Computed values

* substitutional S on the Ir site at the Σ3 (112)[1-10] symmetric tilt grain boundary of CsCl-type IrAl, solute on the Ir site 0.8 Å away from the interface plane, boundary area of 0.88 nm² per solute atom: r2SCAN (remark: not checked against measurements) segregation energy from a substitutional site in bulk IrAl (negative if bound) -1.17 eV
* model 3 of a 4H-SiC slab with SiO2-covered polar surfaces, Si dangling bond (backed by three C) with P in place of the Si (charge 0; 0.5 Å into the 4H-SiC from the interface at the Si face (0001) of 4H-SiC; nearest its centre are P at 0.0 Å, C at 1.9 Å and C at 1.9 Å) in a stack: PBEsol on HSE06 geometries (remark: atoms' shifts narrowly missed their lab check; one small model of the interface) initial-state Si 2p binding-energy shift caused by the defect (one atom 3.3 Å from the defect's centre) 0.06 eV, initial-state O 1s binding-energy shift caused by the defect (one atom 3.3 Å from the defect's centre) 0.01 eV, initial-state O 1s binding-energy shift caused by the defect (one atom 3.5 Å from the defect's centre) 0.00 eV, initial-state O 1s binding-energy shift caused by the defect (one atom 3.6 Å from the defect's centre) 0.01 eV
* WC (P-6m2), Os migration by the vacancy mechanism, on W's site, paired with a vacancy of W: PBEsol on r2SCAN geometries (remark: not checked against measurements; activation energies built on it missed their lab check) migration barrier (along [001]) 4.36 eV, upper bound on the migration barrier (in all three dimensions) 4.84 eV, top of the highest hop in which the guest moves (above the lowest guest-vacancy pair) 3.13 eV
* a Si dangling bond (backed by three Si) with added H near the interface of HfO2/SiO2 on Si(001), 0.6 Å into the Si from interface 1, the upper (001) face of Si against SiO2: HSE06 (remark: one site in one model; a lower structure may be missing; this method missed its lab check) binding energy (positive if bound) relative to a free H atom (charge 0 before and after) 3.45 eV, binding energy (positive if bound) relative to a free H atom (Fermi level at the VBM of Si) 3.45 eV, binding energy (positive if bound) relative to a free H atom (Fermi level at mid-gap of Si) 3.45 eV, binding energy (positive if bound) relative to a free H atom (Fermi level at the CBM of Si) 3.14 eV
* Cu substituting for In near the a-HfO2/a-In2O3 interface, in the amorphous In2O3, 3.2 Å away from interface 1: HSE06 (remark: one site in one model; the glass itself may hold the carrier; includes a wider rearrangement of the stack; involves a charge at which the stack's own anions bond to each other) transition level above valence band of amorphous In2O3 (+4/+3) 0.39 eV, transition level above valence band of amorphous In2O3 (+3/+2) 0.90 eV, transition level above valence band of amorphous In2O3 (+2/+1) 1.46 eV, transition level above valence band of amorphous In2O3 (+2/0) 1.48 eV, transition level above valence band of amorphous In2O3 (+1/-1) 1.46 eV
* zinc-blende GaAs (F-43m), Cl on As's site, net spin 1 μB at charge +1 and 0 μB at charge 0: HISS (remark: one charge is never the lowest (negative U); one vibration describes it poorly; from an extrapolated curve; such barriers missed their lab check, and real ones can be far lower) classical capture barrier from the configuration-coordinate curves (hole capture at charge 0) 0.02 eV
* zinc-blende SiGe (F-43m, no. 216), P on the Si site adjacent to the Si vacancy, ordered compound, not a random alloy, M_tot(q = -2) = 1 μB, M_tot(q = -3) = 0 μB: HISS + one-dimensional multiphonon theory with HSE06 coupling (remark: the same atoms are lower as another defect; such values missed their lab check badly, and real capture can be far faster) direct multiphonon capture cross-section at 300 K (electron capture at charge -2) 4.8e-19 cm²
* amorphous SiO2/amorphous InGaZnO4 heterostructure, O atom (bonded to 1 H at 0.97 Å, 1 Zn at 2.12 Å and 2 In at 2.16 to 2.26 Å; bonded to the added H; 2.1 Å into the amorphous InGaZnO4 from the interface) at a Ga vacancy with added 2 H (charge +1; 2.1 Å into the amorphous InGaZnO4 from the interface) in a stack: HSE06 (remark: one small model of the interface; includes a wider rearrangement of the stack; an unsure alignment; atoms move off their sites) intrinsic-atomic-orbital (IAO) charge of O (ground state) -0.84 e
* β-Si3N4(0001) covered with NH2 (6.0 nm⁻²) and NH (6.0 nm⁻²), band of the N-H stretch of hydrogen-bonded NH2 bonded to Si (the lower in wavenumber of 2 such; one mode per cell) at the reacting site after the step N-HfCl(NH2)2* + NH3 → N-Hf(NH2)3* + HCl (earlier: HfCl4 binds at N-H and loses Cl as HCl, then NH3 replaces the grafted group's Cl with NH2, releasing HCl (twice)), cell area 1.5 nm²: PBEsol (remark: not checked against measurements; the product may have lower forms) infrared intensity (per cell, field normal to the surface) 37 km/mol
* h-boron nitride, H interstitial, overall spin moment 0 μB when the defect charge is +1, 1 μB when it is 0: HSE06 (remark: one charge is never the lowest (negative U); such energies were too low in their lab check) vertical emission energy if radiative (electron capture at charge +1) 0.64 eV, vertical photoionization energy (electron release from charge 0) 5.08 eV, vertical emission energy if radiative (hole capture at charge 0) 0.47 eV, vertical photoionization energy (hole release from charge +1) 4.90 eV
* Ir(CH3C(O)CHC(CH2)O)* → Ir* + CH3C(O)CHC(CH2)O* on Ir(100): optB88-vdW//rev-vdW-DF2 (remark: the same calculation in rev-vdW-DF2 missed its lab check; the barrier may be too low, as DFT didn't follow the whole path) activation barrier from the adsorbed reactant 0.69 eV
* monoclinic hafnium dioxide (P2_1/c, no. 14), Lu on the Hf site adjacent to the O vacancy, most favourable atomic arrangement for each defect charge: HSE06 (remark: the supercell may bias an open shell's anisotropy; not checked against measurements) change in formation energy at a hydrostatic volume change of -1.5% (charge 0) 51 meV, change in formation energy at a hydrostatic volume change of +1.5% (charge 0) -51 meV, change in formation energy at -2% biaxial strain in the (001) plane (charge 0) 47 meV, change in formation energy at +2% biaxial strain in the (001) plane (charge 0) -96 meV, change in formation energy at -1% strain under uniaxial stress along [100] (charge 0) 21 meV, change in formation energy at +1% strain under uniaxial stress along [100] (charge 0) -25 meV
* the aqueous cleavage of the Si-N bond of Si(SiH3)3-NHSiH3 (a cluster model of silicon-rich nitride) by HF with H3O⁺, 3 further explicit waters, etchant at 1 mol/L, its parts already together, associative path: ωB97M-V/SMD//B3LYP-D4 (remark: this method missed its lab check; the change with temperature is unreliable; ωB97M-V's Si-N barriers are far below those from measured etch rates) Gibbs energy barrier at 80 °C (largest rise from the reactants or any minimum reached first) 22.4 kJ/mol, log10 of the Eyring rate per bond in s⁻¹ (80 °C, 1 mol/L of preassociated etchant) 9.5
* the reaction AlF3* → AlF2* + F* on Al-terminated D023-ZrAl3(110): optB88-vdW//rev-vdW-DF2 (remark: the same calculation in rev-vdW-DF2 missed its lab check) activation barrier from the adsorbed reactant 0.55 eV, energy of the transition state relative to the gas-phase reactant -1.76 eV
* amorphous In-Ga-Zn-O (In:Ga:Zn = 2:3:1), nearest metal to an H on metal at an O vacancy holding one H (charge -1; with two electrons trapped on metals): HSE06 on r2SCAN geometries (remark: such values missed their lab check; a learned potential made the glass; most sites may ionize in a larger cell; some sites aren't minima in HSE06; some sites include a lasting rearrangement of the glass; most sites are probably less stable than at charge +1) size of the quadrupole coupling C_Q of ⁷¹Ga (mean over 21 sites where that is Ga) 22.3 MHz, size of the quadrupole coupling C_Q of ⁷¹Ga (lowest of 21 sites where that is Ga) 7.6 MHz, size of the quadrupole coupling C_Q of ⁷¹Ga (highest of 21 sites where that is Ga) 38.8 MHz, scatter (1σ) of the size of the quadrupole coupling C_Q of ⁷¹Ga (over 21 sites where that is Ga) 8.6 MHz, size of the quadrupole coupling C_Q of ⁷¹Ga (mean over the 11 sites where it's bonded to 3 O and 1 H) 25.5 MHz, size of the quadrupole coupling C_Q of ⁷¹Ga (mean over the 10 sites where it's bonded to 4 O and 1 H) 18.7 MHz
* reaction chd* → cyclo[CH2CHCHCHCHCH]* + H* on Rh(111) precovered with 7.9 CO per nm², 1.01 nm² cell, chd: 1,3-cyclohexadiene: RPBE//rev-vdW-DF2 (remark: the clean surface's value is doubtful) energy of the transition state less that on the clean surface, both relative to the gas 1.70 eV
* trimolybdenum silicide (Mo3Si) (Pm-3n, no. 223), vacancy-mediated migration of Ir, at a Mo lattice site with a paired Mo vacancy, rich limits bounded by the pure elements or by spontaneously forming vacancies, no competing compounds included: optB86b-vdW on r2SCAN geometries (remark: the same calculation in r2SCAN missed its lab check; an upper bound; diffusion in real samples may be far faster) activation energy of diffusion with equilibrium vacancies (Mo-rich) 4.15 eV, activation energy of diffusion with equilibrium vacancies (Si-rich) 3.75 eV
* metal–ligand bond cleavage on Ru(0001) (Ru(cyclo[CCHCHCHCHCH])(chd)* → Ru(chd)* + cyclo[CCHCHCHCHCH]*), chd: 1,3-cyclohexadiene: harmonic transition-state theory on r2SCAN+rVV10//rev-vdW-DF2 (remark: the same calculation in rev-vdW-DF2 missed its lab check on barriers; an adsorbate's ring lies on the surface, and has nearly left its metal) log10 of the forward rate constant in s⁻¹ (200 °C) 7.9, log10 of the forward rate constant in s⁻¹ (300 °C) 8.8, log10 of the forward rate constant in s⁻¹ (400 °C) 9.5
* ZnO(10-10)-supported In_2 (clean surface, wurtzite phase), unreacted adsorbed state: PBEsol (remark: the same calculation in r2SCAN+rVV10 missed its lab check; the heaped form may be barely stable, or a saddle) energy of the heaped or upright form less the flat-lying form 1.07 eV
* single Ni adatom on Cu(100) with both in-plane lattice constants reduced by 3%: transition-state theory on RPBE with r2SCAN+rVV10's prefactor (remark: not checked against measurements) rate per path of hopping in the easiest direction (25 °C) 17 s⁻¹, rate per path of hopping in the easiest direction (100 °C) 3100 s⁻¹, rate per path of hopping in the easiest direction (250 °C) 1.2e+06 s⁻¹, rate per path of hopping in the easiest direction (400 °C) 3.3e+07 s⁻¹
* reaction Ni(acac)2* → Ni(acac)* + acac* on Al/Ni-terminated NiAl(110) precovered with 21.9 Ni per nm², 1.64 nm² cell, acac: acetylacetonate: harmonic transition-state theory on rev-vdW-DF2 (remark: this method missed its lab check on clean surfaces' barriers; the program warned about an electronic state; only an estimate, as no saddle converged; may be too fast, as any rise to the separated fragments isn't counted) log10 of the forward rate constant in s⁻¹ (200 °C) 5.4, log10 of the forward rate constant in s⁻¹ (300 °C) 7.0, log10 of the forward rate constant in s⁻¹ (400 °C) 8.1
* Hf diffusion along the coincidence interface of Cu(111) with Si-terminated 3C-SiC(111), matched at 13:9 surface cells, rotated by 13.9°, SiC strained by -1.4% and -1.4%: r2SCAN (remark: this method missed its lab check; an idealized interface) segregation energy from its most stable site in bulk Cu (negative if bound) -0.94 eV
* Ta(110) with a terrace F coverage of 7.3 nm⁻², etch step *TaOF + *F → TaOF2(g) (the Ta is an adatom, and takes F from the terrace), 1.23 nm² surface cell: r2SCAN+rVV10 Bader charge of the reacting F atom at the transition state -0.77 e
* α-cristobalite SiO2(101) with 4.9 single silanols per nm², gain peak (mostly the O-H stretch of OH bonded to Ga and Hf) in the infrared difference spectrum (after less before, reacting groups only, field normal to the surface, 20 cm-1 line width) of the step Hf-O-H* + GaMe3 → Hf-O-GaMe2* + CH4 (earlier: HfCl4 binds at O-H and loses Cl as HCl, then H2O replaces the grafted group's Cl with OH, releasing HCl (three times)), 1.6 nm² cell: r2SCAN+rVV10 (remark: such values missed their lab check in r2SCAN+rVV10; the product may have lower forms) harmonic wavenumber 3863 cm-1
* C-type yttrium(III) oxide, Ti on the Y site, charge +2, spin 1/2, on the Y site with 6 O at a mean 2.28 Å, about C1 symmetry, nucleus: O with 1 Ti at 1.96 Å and 3 Y at 2.39 to 2.53 Å, 2.94 Å from the atom with the most spin: r2SCAN on HSE06 geometries quadrupole coupling eQVzz/h of ¹⁷O -0.77 MHz, net spin on the atom (in its Voronoi cell) 0.048 electrons
* cleavage of the Si–H bond in the SiH(GeH3)2–H cluster model of SiGe by NH2O⁻ in aqueous solution, 3 additional explicit water molecules, 1 M etchant, associative mechanism: r2SCAN-D4/SMD//B3LYP-D4 (remark: this method missed its lab check) Gibbs energy of the reactant complex relative to the separated reactants (25 °C) 26.4 kJ/mol, Gibbs energy of the intermediate relative to the separated reactants (adduct, 25 °C) 3.3 kJ/mol, Gibbs energy of the second transition state relative to the separated reactants (Si-H breaks and 2 H transfers, 25 °C) 64.9 kJ/mol, Gibbs energy of the product complex relative to the separated reactants (25 °C) -51.2 kJ/mol
* Pt (Fm-3m), free-standing 0.68 nm thick (111) film, 3 atomic layers, with 7.5 O atoms/nm² adsorbed in an ordered layer on the top face, 300 K, current along [1-21]: PBEsol + non-self-consistent spin-orbit coupling (remark: not checked against measurements) ballistic conductance per width 8.89 G₀/nm, ballistic conductance per cross-sectional area 1.02 ×10¹⁵ S/m², ratio to the bulk's ballistic conductance per area 0.572, ratio to the bulk's conductivity (at the same constant relaxation time) 0.439, ratio to the clean film's ballistic conductance (along the same crystal direction) 0.652
* diamond cubic Si (Fd-3m), Ge on Si's site next to interstitial N, net spin 1 μB at charge 0 and 0 μB at charge -1, in a metastable form at charge -1: r2SCAN (remark: one charge would lose its carrier to a band; such barriers missed their lab check, and real ones can be far lower) classical capture barrier from the configuration-coordinate curves (electron capture at charge 0) 0.04 eV, Marcus capture barrier (electron capture at charge 0) 0.04 eV, Marcus capture barrier (hole capture at charge -1) 0.75 eV
* ZrSi2 (Cmcm), C migration by the interstitial mechanism, in the fastest direction, along [001], under 1 bar each of CH4 and H2, as if the solution stayed dilute and no compound formed: r2SCAN+rVV10 + harmonic transition-state theory on rescaled r2SCAN geometries and vibrations (remark: not checked against measurements; the barrier within one plane is at rougher settings; one hop wasn't confirmed by a DFT saddle, so a barrier may be higher) log10 of the permeability in atoms/(m s) (100 °C) -36.0, log10 of the permeability in atoms/(m s) (400 °C) -7.6, log10 of the permeability in atoms/(m s) (800 °C) 5.8
* rock salt Al0.75Sc0.25N with Mg on 4.17% of the cation sites and Hf on 4.17% of the cation sites, stress-free, one quasi-random Al32Sc12Hf2Mg2N48 cell: LDA (remark: the same calculation in HSE06 missed its lab check) calculated band gap (counting any defect levels) 1.42 eV
* titania (TiO2) (I4_1/amd, no. 141), anatase, pulled along [001] with all other stresses relaxed to zero: RPBE (remark: the same calculation in r2SCAN missed its lab check; in r2SCAN an instability sets in before the peak) ideal tensile strength (first peak of the true stress) 13.5 GPa
* amorphous indium gallium oxide with an atomic In:Ga ratio of 2:1, O atom (bonded to 3 In and 1 Ga; 3.89 Å from the defect) at an O vacancy holding one H (charge +1; as H on metal; the missing O was bonded to 2 In and 1 Ga; nearest metals In at 1.9 Å, Ga at 2.0 Å, In at 2.5 Å, In at 3.4 Å and In at 3.4 Å): r2SCAN (remark: such values missed their lab check; a learned potential made the glass) quadrupole coupling C_Q of ¹⁷O -3.26 MHz, field-gradient asymmetry η 0.78